Q: What does GLLB-SC give for monoclinic Na2CN2 (C2/m) ((001) in-plane biaxial strain of +2%)?
A: The electron effective mass is 0.70 m_e.

Task: estimate the SG4 result for POF (P21) (+3.6% uniaxial strain along [001], other dimensions held).
Answer: electron effective mass 1.55 m_e

Q: What does r²SCAN give for NbReSe4 (Pm)?
A: The electron effective mass is 0.70 m_e.

Task: estimate the HLE17 result for trigonal NaMgSbCl6 (P312).
Answer: electron effective mass 1.70 m_e

Q: What does r²SCAN give for 9R-BaSiO3?
A: The electron effective mass is 0.42 m_e.

Task: estimate the HSE06 result for trigonal Pb5ZnSeTe5 (P3m1).
Answer: electron effective mass 0.18 m_e

Task: estimate the HSE06 result for B-Ta2O5 (ε_[100] = -1.5%, uniaxial).
Answer: electron effective mass 1.54 m_e

Task: estimate the HSE06+D3(BJ) result for triclinic C6H11NO2 (P-1).
Answer: electron effective mass 2.09 m_e

Task: estimate the TASK result for orthorhombic GaB2P3 (Imm2).
Answer: electron effective mass 0.32 m_e

Q: What does r²SCAN give for tetragonal Rb2SBr4 (I4/mmm) (strained +4.5% in shear between [100] and [001]) (remark: doubtful)?
A: The electron effective mass is 0.72 m_e.

Q: What does r2SCAN+D3(BJ)-ATM give for triclinic C7H5NO5 (P-1) ((001) in-plane biaxial strain of -1.5%)?
A: The electron effective mass is 3.47 m_e.

Task: estimate the PBEsol result for tetragonal CaIn2Te4 (I422) ((001) in-plane biaxial strain of -1.5%).
Answer: electron effective mass 0.20 m_e

Q: What does LDA give for tetragonal KLiZnTe2 (I-4m2)?
A: The electron effective mass is 0.15 m_e.

Q: What does r²SCAN give for triclinic Ag3Ga2InSeS5 (P1)?
A: The electron effective mass is 0.15 m_e.

Q: What does LDA give for trigonal LaScO3 (P3m1)?
A: The electron effective mass is 1.01 m_e.

Task: estimate the rVV10 result for triclinic C32H22CuN8O4S4 (P1) (pressurized to 2 GPa) (remark: doubtful: the gap is so narrow that the bands may be inverted).
Answer: electron effective mass 2.40 m_e